hybrid DFT (HSE06) predicts that Ti2TaIr (Ama2) (remark: doubtful: it includes the strain energy of another functional's geometry) has a formation energy of -0.64 eV per atom.
TPSS gives NaAc2OsSe6 (Fm-3m) (remark: doubtful: it includes the strain energy of another functional's geometry) a formation energy of -0.95 eV per atom.
SCAN0 gives C8H12N4 (P-1) (uniaxially strained by +1.2% along [001]) a calculated energy band gap of 5.87 eV.
TM gives InSnSb (Cm) (remark: doubtful: it includes the strain energy of another functional's geometry) a formation energy of -0.04 eV per atom.
HSE06+D3 predicts that tetragonal CHN (I4mm) (at 2 GPa) has a calculated lowest direct band-gap energy E_dir of 8.146 eV.
r2SCAN+D3(BJ) gives tantalum(IV) sulfide (R-3m) (at 0.5 GPa) a calculated energy band gap of 0.00 eV.
MACE-MPA-0 (machine-learned potential) gives Lu2Pd3ZnSi4 (P-4m2) a shear modulus (VRH average) of 30.21 GPa, a Young's modulus (Voigt–Reuss–Hill average) of 83.97 GPa, a C11 of 171.2 GPa, a C12 of 105.3 GPa, a C13 of 108.1 GPa and a C33 of 156.8 GPa.
DFT (r2SCAN) gives Sc2TiPd (P4/mmm) a V/N of 19.2 A^3/atom.